| crystal | space group | system | method | remark | result |
|---|---|---|---|---|---|
| monoclinic FeTeS(010) | P2_1/c, monoclinic | d_slab = 11.8 Å | PBE | doubtful | D(E) averaged from about 0.2 eV below to about 0.2 eV above EF 0.663 states/eV per atom |
| Ta2AsP | P-6m2 | (11-20) surface, 10.0 Å film | AM05 | - | D(E) averaged from about 0.2 eV below to about 0.2 eV above EF 0.537 states/eV per atom |
| orthorhombic iridium monosilicide(001) | - | d_slab = 6.3 Å | PBE | - | D(E) averaged from about 0.2 eV below to about 0.2 eV above EF 0.388 states/eV per atom |
| rhombohedral BaAg2Ga(11-20) | R-3m, rhombohedral | d_slab = 9.1 Å | PBEsol | - | D(E) averaged from about 0.2 eV below to about 0.2 eV above EF 0.744 states/eV per atom |
| orthorhombic aluminum antimonide(100) | Cmcm, orthorhombic | d_slab = 8.2 Å | PBEsol | doubtful | D(E) averaged from about 0.2 eV below to about 0.2 eV above EF 0.502 states/eV per atom |
| monoclinic Nb4CN(010) | P2_1/m, monoclinic | d_slab = 7.8 Å | r2SCAN+rVV10 | - | D(E) averaged from about 0.2 eV below to about 0.2 eV above EF 0.721 states/eV per atom |
| tetragonal MnCo2Pd(110) | P4mm, tetragonal | d_slab = 7.8 Å | PBE | - | D(E) averaged from about 0.2 eV below to about 0.2 eV above EF 0.885 states/eV per atom; spin polarization ratio near the Fermi energy -52.54 %; largest local magnetic moment (spin contribution) 3.957 μ_B |
| TiTaSi4 | F222 | - | r2SCAN | - | D(E) averaged from about 0.2 eV below to about 0.2 eV above EF 0.239 states/eV per atom |
| AgIn | - | (100) film, about 7 Å thick (on the ordered crystal's own axes), with Bi for the outermost In | r2SCAN+rVV10 | doubtful | D(E) averaged from about 0.2 eV below to about 0.2 eV above EF 0.354 states/eV per atom |
| trigonal Ag3In(10-10) | P-3m1, trigonal | d_slab = 5.2 Å | PBEsol | doubtful | D(E) averaged from about 0.2 eV below to about 0.2 eV above EF 0.348 states/eV per atom |
| A-cerium(III) oxide | - | - | r2SCAN | - | D(E) averaged from about 0.2 eV below to about 0.2 eV above EF 1.866 states/eV per atom; spin polarization ratio near the Fermi energy 97.24 %; largest local magnetic moment (spin contribution) 0.823 μ_B |
| gamma-molybdenum monocarbide | - | - | PBEsol | - | D(E) averaged from about 0.2 eV below to about 0.2 eV above EF 0.210 states/eV per atom; average vF 5.706 10⁵ m/s |